DFT results

We ran HSE on a sulfur-for-selenium substitution (site 2 of 3) in Hg1 Se3 Te3 Zn5 in #156 (1 in 12) and found that its substitution energy E$_{sub}$ is 0.04 eV.
When a nickel-for-ruthenium substitution in Pd7 Ru1 in #225 (1 in 4) is calculated with DFT-LDA (remark: doubtful: it includes the strain energy of another functional's geometry), the substitution energy E$_{sub}$ is -0.63 eV.
When a chlorine-for-tellurium substitution (next to 4 Cd) in Cd3 Hg2 Te5 in #8 (1 in 15) is calculated with GGA-PBEsol, the substitution energy E$_{sub}$ is 0.06 eV.
We ran GGA-PBEsol on Hf substituting for Y (site 2 of 3) in LaY5N6 in C2/m (1 in 20) and found that its substitution energy E$_{sub}$ is -0.66 eV.
We ran GGA-PBEsol on Cr substituting for Co in Co3NiAs3S5 in R3 (1 in 6) and found that its substitution energy E$_{sub}$ is 0.07 eV.
When a nitrogen-for-oxygen substitution in Cs4 O4 Pt1 in #87 (1 in 16) is calculated with GGA-PBEsol, the substitution energy E$_{sub}$ is 3.38 eV.
When a lutetium-for-platinum substitution in fluorite-type PtSn$_2$ (1 in 8) is calculated with rev-vdW-DF2 (remark: doubtful: it includes the strain energy of another functional's geometry), the substitution energy E$_{sub}$ is 1.69 eV.
We ran MACE-MPA-0 (machine-learned potential) on a niobium-for-zirconium substitution in N4 Y3 Zr2 in #164 (1 in 8) and found that its substitution energy E$_{sub}$ is 1.52 eV.
We ran r²SCAN on a scandium-for-zirconium substitution in Nb1 W4 Zr1 in #216 (1 in 4) and found that its substitution energy E$_{sub}$ is 0.17 eV.
When an antimony-for-tellurium substitution in tin ditelluride in #205 (1 in 16) is calculated with optPBE-vdW (remark: doubtful: it includes the strain energy of another functional's geometry), the substitution energy E$_{sub}$ is 0.23 eV.
When a silicon-for-gallium substitution in Al4 Ga1 In3 P8 in #156 (1 in 4) is calculated with DFT-LDA (remark: doubtful: it includes the strain energy of another functional's geometry), the substitution energy E$_{sub}$ is 1.16 eV.
When a boron-for-carbon substitution in Hf$_2$TlC MAX phase (1 in 8) is calculated with vdW-DF-C09 (remark: doubtful: it includes the strain energy of another functional's geometry), the substitution energy E$_{sub}$ is 1.07 eV.
When Zn substituting for Al (site 2 of 2) in D022 VAl3 in I4/mmm (1 in 27) is calculated with r²SCAN, the substitution energy E$_{sub}$ is 0.41 eV.
When an aluminum-for-germanium substitution (site 12 of 12) in Ge12 Si3 Sn1 in #6 (1 in 24) is calculated with DFT-LDA (remark: doubtful: it includes the strain energy of another functional's geometry), the substitution energy E$_{sub}$ is 0.39 eV.
When a bromine-for-chlorine substitution in a sheet of Cd1 Cl1 I1 (1 in 12) is calculated with r²SCAN+SOC (remark: doubtful: it includes the strain energy of another functional's geometry), the substitution energy E$_{sub}$ is 0.29 eV.
When Se substituting for Ti in 1T-TiS2 in P-3m1 (1 in 9) is calculated with PET-OMAD-S+D3(BJ) (machine-learned potential), the substitution energy E$_{sub}$ is 5.02 eV.
When a nitrogen-for-sulfur substitution in Au1 S2 Ta14 in #148 (1 in 4) is calculated with GGA-PBEsol, the substitution energy E$_{sub}$ is 0.66 eV.
We ran HSE on a nitrogen-for-oxygen substitution (1-fold site) in F3 O4 P1 Sn3 in #1 (1 in 12) and found that its substitution energy E$_{sub}$ is 4.47 eV.
When a tantalum-for-niobium substitution (site 2 of 2) in Nb3 S6 Sn1 in #182 (1 in 12) is calculated with r²SCAN, the substitution energy E$_{sub}$ is 0.14 eV.
We ran GGA-PBEsol on a rhenium-for-copper substitution (site 2 of 2) in Cu2 Ge1 Te4 Zn1 in #82 (1 in 8) and found that its substitution energy E$_{sub}$ is 3.09 eV.
When Si substituting for Ge in HgGeSb2 in I-42d (1 in 10) is calculated with HSE, the substitution energy E$_{sub}$ is 0.17 eV.
We ran HSE on an oxygen-for-fluorine substitution (site 3 of 3) in Ruddlesden-Popper K$_3$Ni$_2$F$_7$ (1 in 14) (remark: not the ground state) and found that its substitution energy E$_{sub}$ is 3.55 eV.
When Al substituting for Cd in Cd2Zn2SSe3 in Amm2 (1 in 8) is calculated with PET-OMAD-S (machine-learned potential), the substitution energy E$_{sub}$ is -0.33 eV.
We ran GGA-PBEsol on Hf substituting for Bi in Ba2ScBiO6 in Fm-3m (1 in 4) and found that its substitution energy E$_{sub}$ is -6.30 eV.